First-principles data

Calculations on a (010)-oriented surface of BaO3 in #41 (3.6 Å thick film) with HSEsol+SOC yield a conduction band minimum below the vacuum level of 1.27 eV.
With r²SCAN+D3(BJ)-ATM, we obtain for a neutral La vacancy in a sheet of LaHI2 (64-atom cell) a conduction band minimum below the vacuum level of 5.38 eV.
Calculations on the (11-20) surface of SrMg2P2 in P-3m1 (10.7 Å film) with r²SCAN yield a conduction band minimum below the vacuum level of 2.62 eV.
With DFT-LDA, we obtain for a 2D slab of KSnFI2 in #11 (2 ML) a conduction band minimum below the vacuum level of 3.07 eV.
With r²SCAN, we obtain for the (001) surface of ferberite (FeWO4) in P2/c (4.9 Å film) a conduction band minimum below the vacuum level of 4.61 eV.
Calculations on the (11-20) surface of RbK3Na2As2 in P3m1 (5.3 Å film) with r²SCAN yield a conduction band minimum below the vacuum level of 1.88 eV.
Calculations on a (001)-oriented surface of FeSeS in #198 (13.8 Å thick film) with DFT-LDA yield a conduction band minimum below the vacuum level of 4.66 eV.
With GGA-PBEsol, we obtain for the (010) surface of RbBa2TaO5 in Immm (12.9 Å film) a conduction band minimum below the vacuum level of 2.69 eV.